formula; space group; case; theory; remark; result
Co(0001) (clean surface); -; ordered monolayer of the sulfonic acid C18H38O3S (R-SO3H → RSO3* + ½ H2, R = octadecyl), 3.81 × 10¹⁴ molecules/cm², 1 per cell; BEEF-vdW on rev-vdW-DF2 geometries; not checked against measurements; "ΔE_rxn per molecule (vs uncoated surface + gas, negative if favourable) -1.70 eV; substrate work function before coating 5.13 eV"
bare (0001) face of ruthenium; -; "reaction Hf(NMe2)4 → C8H23HfN4* + H* (by C-H scission; Hf(NMe2)4 = tetrakis(dimethylamido)hafnium) at a full inhibitor layer of 3-hexyne (bound by hexyne → C6H9* + ½ H2; 3.2 per nm²), less one molecule per cell,, 1.57 nm² surface unit cell, gas-phase pressure of 10 Pa"; transition-state theory on rev-vdW-DF2//r2SCAN+rVV10; "not checked against measurements; with estimated vibrations"; "Arrhenius activation energy Ea with the adsorbed state as initial state, T = 250 °C 0.83 eV; log10(k/s⁻¹) from the adsorbed state at 250 °C 0.6; log kb (base 10, backward reaction, s⁻¹) at 250 °C 8.5; log10 γ (γ = reaction probability per collision) at 250 °C -14.1"
elementary step CH2C(O)CHC(CH)O* + * → CH2C(O)CHCO* + CH* on Rh(111); -; -; harmonic transition-state theory on RPBE//rev-vdW-DF2; -; "log10 of the rate constant of the forward reaction in s⁻¹ at 200 °C 6.4; log10 of the rate constant of the forward reaction in s⁻¹ at 300 °C 7.6; log10 of the rate constant of the forward reaction in s⁻¹ at 400 °C 8.4; lg(k_rev/s⁻¹) at 300 °C, site-normalised, unit coverages 3.6"
am-InGaZnO4 with a surface OH concentration of 6.9 per nm²; -; "surface O atom (bonded to H and Ga, and to Ga of the adsorbate; donating an H bond to O; level with the adsorbate-free surface's top heavy atom) beside intact adsorbed GaMe3, at a coverage of 0.86/nm²"; r2SCAN+rVV10; "one small patch, and a learned potential made the glass; the surface is metastable, as it has a lower form; at best metastable, as a reacted form is lower"; "d(O–H) 0.98 Å; d(O–Ga) 1.81 Å; oxygen–gallium bond distance to the adsorbate 2.06 Å; H-bond distance between its own H and the accepting O atom 1.87 Å"
beta-Si3N4; P63/m; Si on N's site next to Ti on Si's site, charge +3, Cs symmetry, local vibrational mode: the 3rd highest of 4, mostly of atoms other than the defect's Si, in a phonon gap; RPBE at r2SCAN's lattice; its lab check passed, but had no case like this; harmonic vibrational frequency 792 cm-1
Mo/TaN/Mo trilayer of bcc Mo(110) and approximately 5 Å of TaN quenched from the melt; -; small samples, N = 3, lowest-energy one taken, film stack named from the bottom layer upward, close-packed directions parallel; DFT (PBEsol); "the same calculation in r2SCAN missed its lab check; a learned potential made the glass; the film has reacted with the leads"; "minimum rigid work of separation over all cuts 6.05 J/m^2; relaxed W_sep at the weakest rigid cut 4.91 J/m^2; unrelaxed Wad, lower Mo/TaN 6.58 J/m^2; rigid W_sep of the interface between TaN and upper Mo 6.05 J/m^2"
NF3 adsorbed on 4H-SiC(0001), with one H on each top Si atom; -; coverage 1.02 per nm², intact; RPBE-D3//r2SCAN+rVV10; not checked against measurements; E_slab+ads − E_slab − E_ads,free -0.08 eV
HfO2:Mg (Pca2₁, 3.12% cation-site substitution, 1.56% of O sites vacant for charge balance); -; film orientation (001), biaxial strain +3%, one Hf31MgO63 SQS, switching path: uniform, via tetragonal; r2SCAN+rVV10; "not checked against measurements; the tetragonal structure is no minimum here, so the path may pass by others"; "energy offset of the reversed-polarization state from the starting state, without dopant migration 8.8 meV per formula unit; c-axis spontaneous polarization, half the polarization change on switching 37.9 μC cm⁻²"
HfO2(001) (monoclinic, hydroxylated, bridging OH at 7.6 nm⁻²); -; "C atom (in C6H16HfN2; bonded to 3 H and C; one of 2 alike) of the adsorbed product of the step O-H* + O-Hf(NEtMe)3* → (O)2Hf(NEtMe)2* + HNEtMe (earlier: Hf(NEtMe)4 binds at O-H and loses NEtMe as HNEtMe), at a coverage of 0.95/nm²"; r2SCAN+rVV10; the product may have lower forms; "d(C–H) 1.09 Å; d_C-C 1.53 Å; height along the surface normal, measured from the adsorbate-free slab's topmost heavy atom 2.7 Å"
gas-phase fragmentation of the SnOBr⁻ anion to SnBr⁻ and atomic oxygen; -; -; ωB97M-V//ωB97X-D3(BJ); not checked against measurements; E_diss at 0 K 5.21 eV
gaseous InI3; -; name: indium triiodide; ωB97M-V//ωB97X-D3(BJ); -; "change in cation energy upon geometry optimization from the neutral structure -0.60 eV; anion energy change on optimisation from the neutral molecule's geometry -1.25 eV"
methylated amorphous SiO2 (a model of SiOCH), with 2.8 Si-CH3 and 1.4 OH per nm²; -; "reaction CH3O3S* + H2 → MeSO3H + H* at a full inhibitor layer of methanesulfonic acid (bound by MeSO3H + OH* → CH3SO3* + H2O; 0.7 per nm²), 1.45 nm² cell"; optB88-vdW//r2SCAN+rVV10; "r2SCAN+rVV10 missed its lab check on layers' densities and losses; one patch of a glass that a learned potential made; the slab may have a lower form"; "reaction barrier from the adsorbed state 1.81 eV; saddle-point energy relative to the isolated reactants 1.67 eV; reaction energy with the products still adsorbed, referenced to the separated reactants 0.72 eV; overall reaction energy, separated reactants to separated products 1.35 eV; desorption energy of the gaseous by-product 0.63 eV"
reaction Pt(O2CH)(g) + e⁻ → Pt⁻(g) + O2CH(g); -; -; r2SCAN-D4//ωB97X-D3(BJ); not checked against measurements; thermochemical threshold at 0 K 0.93 eV
Cl-covered Si(001)-2×1, strained by +3.0% in its plane; -; "reaction SiH4(g) + Cl* → H* + SiH3Cl(g) (exchange with a surface group; the two bonds swap partners) at a surface Si atom, 2.51 nm² cell"; ωB97M-V//r2SCAN+rVV10 with a CCSD(T) cluster correction; not checked against measurements; "energy barrier measured from the adsorbed state 1.61 eV; energy of the transition state above the separated reactants 1.46 eV; reverse reaction barrier relative to the adsorbed product state 1.70 eV; overall energy barrier including desorption (largest rise from any state to a later one) 1.61 eV"
adsorbate-free W (110) facet; -; "C atom (in C6H6N; bonded to H and 2 C, and to 2 W of the surface) of the adsorbed product of the step aniline → NHPh* + H* (aniline dissociates at a bond to H), at a coverage of 0.88/nm²"; r2SCAN ΔSCF on r2SCAN+rVV10 geometries; "its lab check passed, but had no case like this; the product may have lower forms"; C 1s core-level binding energy relative to EF (calibrated against one experimental peak) 284.46 eV
clean (010) surface of orthorhombic NiSi (Pnma setting with b < a and b < c); -; etch step Cl2(g) → Cl (on 1 Si) + Cl (on 2 Ni) (Cl2 breaking its Cl-Cl bond), surface unit cell of 1.13 nm²; r2SCAN+rVV10; "not checked against measurements; the surface is metastable, as it has a lower form"; E(product) − E(separated reactants) -4.50 eV
unsupported (110) nanosheet comprising 6 cationic layers of t-ZrO2 (P42/nmc); -; indexed with a = 3.6 Å, b = 3.6 Å, c = 5.2 Å, 1 × (O → NH) per 26 Å² on each surface; r2SCAN+rVV10; "not checked against measurements; it may have no barrier to the lower form; only metastable"; "Δd_1,2/d_bulk (cation layers counted from the surface, average of both surfaces) 0.9 %; Δd_2,3/d_bulk (cation layers counted from the surface, average of both surfaces) 1.4 %; Δd_3,4/d_bulk (cation layers counted from the surface, average of both surfaces) 0.6 %"
CH2CHCHCHO on Ir(211); -; -; rev-vdW-DF2; this method missed its lab check; ΔEf (vs. CH4(g), H2O(g), H2(g)) 2.09 eV
intermediate of the gas-phase ligand exchange Ni(EtCp)2 + AlH3 → NiH(EtCp) + AlH2(EtCp); -; triplet PES, product bonds already made and reactant bonds still in place; PBE0-D3(BJ)//ωB97X-D3(BJ); not checked against measurements; enthalpy relative to the separated reactants at 298 K -78.8 kJ mol⁻¹
first intermediate in the aqueous cleavage of the Si-O bond of SiF2-O in the ring SiF2O(SiH2O)3 (a cluster model of SiO2) by water; -; "3 further explicit waters, in pure water, associative path; at this point: adduct"; ωB97M-V/SMD//B3LYP-D4; -; "bond order (Wiberg) of the Si–O linkage to the departing fragment 0.69; IAO charge on the central Si atom 1.97 e; charge of the departing O atom in the intrinsic atomic orbital basis -1.02 e"
amorphous GaZnO_x (Ga/Zn = 1/5); -; "Ga atom (neighbours O at 1.82, 1.84 and 1.88 Å; H at 1.64 Å; nearest metal Zn at 2.97 Å; 1.64 Å from the defect) at an O vacancy holding one H (charge +1; as H on metal; the missing O was bonded to 1 Ga and 2 Zn; nearest metals Ga at 1.9 Å, Zn at 2.0 Å, Zn at 2.6 Å, Zn at 2.8 Å and Zn at 2.9 Å)"; HSE06 ΔSCF on r2SCAN geometries; "not checked against measurements; a learned potential made the glass; includes a lasting rearrangement of the glass; without the cell's charged background, about 0.2 eV higher per unit of positive charge"; Ga 2p core-level binding energy shift relative to the Ga average in the defect-free film 0.26 eV
sinoite (disilicon dinitride oxide); -; N(O)–Vac(O), charge +2, spin 1/2, about Cs symmetry, nucleus: N with 2 Si at 1.68 Å, part of the defect and with the most spin; HSE06 hybrid DFT; -; p-orbital spin population in the atom's PAW sphere 0.517 electrons
elementary step CH3OH* → CH3* + OH* on CoAl(110) with mixed Al/Co termination; -; -; harmonic transition-state theory on optB88-vdW//rev-vdW-DF2; "the same calculation in rev-vdW-DF2 missed its lab check on barriers; the program warned about an electronic state"; "log10 of the rate constant of the forward reaction in s⁻¹ at 200 °C 1.9; log10 of the rate constant of the forward reaction in s⁻¹ at 300 °C 3.9; log10 of the rate constant of the forward reaction in s⁻¹ at 400 °C 5.3; lg(k_rev/s⁻¹) at 300 °C, site-normalised, unit coverages -6.1; log10 γ at 300 °C, γ = reaction probability per gas-surface collision -6.6"
molybdenum; Im-3m; strained along the (111) plane normal, no lateral cell relaxation; r2SCAN meta-GGA; past the first instability in r2SCAN; "true tensile stress at 33% strain 45.6 GPa; true tensile stress at 36% strain 45.2 GPa; true tensile stress at 39% strain 45.0 GPa; true tensile stress at 42% strain 44.8 GPa; true tensile stress at 45% strain 44.7 GPa; true tensile stress at 48% strain 44.5 GPa"